Simulation summary

Within r²SCAN, orthorhombic Mn$_{2}$WMgB$_{4}$ in Pmmm is found to have a calculated band gap of 0.00 eV.
V2Pt2Se5Te3 in P3m1 (spins ferromagnetic) was studied in LDA, where its magnetic moment equals 0.21 μB per atom.
tetragonal Cd$_{2}$GeTe$_{4}$ in I$\bar{4}$2m was studied in GGA-PBEsol, where its elastic constant C13 equals 22.23 GPa, its elastic constant C33 equals 32.07 GPa, its elastic constant C44 equals 18.80 GPa, its Poisson's ratio (Hill average) equals 0.298, its longitudinal speed of sound in a polycrystal equals 2.656 km/s and its transverse speed of sound in a polycrystal equals 1.423 km/s.
Within r²SCAN, tetragonal CuNi$_{6}$Mn in P4/mmm is found to have a formation energy of -0.07 eV per atom.
tetragonal AlMnV$_{2}$ in P4$_{2}$/mmc was studied in r²SCAN, where its density equals 6.041 g/cm³, its mean distance to the nearest neighbour equals 2.393 Å, its lattice constant a equals 4.635 Å, its lattice constant c equals 4.703 Å and its mean distance from the Mn site to its 14 nearest neighbours equals 2.705 Å.
monoclinic BiCs$_{4}$SbO$_{5}$ in Cm was studied in GGA-PBEsol, where its volume equals 27.1 Å³ per atom.
Co2CuAl4 in C2/m was studied in HSEsol, where its calculated band gap equals 0.00 eV.
C15H7Cl2N4O2 in P21/c (at 1 GPa) was studied in r2SCAN+D3(BJ), where its longest distance from O to its first shell of neighbours equals 1.236 Å and its change in volume equals -5.048 %.